Calculated properties

Crystal & System & Theory & Remark & Bader charge on the reacting Si atom in the transition state [e] \\
\hline
amorphous SiO2 with 4.1 OH/nm² & reaction O-Si(nPr)(OMe)2* + H2O → O-Si(nPr)(OH)(OMe)* + MeOH (co-reactant's ligand exchange; following O-H* + Si(nPr)(OMe)3 → O-Si(nPr)(OMe)2* + MeOH; the grafted Si is bonded to one O of the surface), A = 1.45 nm² per surface cell & r²SCAN+rVV10 & one patch of a glass that a learned potential made & 3.24 \\